- interstitial O solute at the [001] Σ5 (310) symmetric tilt grain boundary in C1 CoSi2, solute at its minimum-energy site, area per solute 0.89 nm²: r2SCAN meta-GGA minimum O-Si distance from the solute 1.71 Å, Bader charge of solute O -1.79 e, Voronoi volume of the O solute 12.6 Å³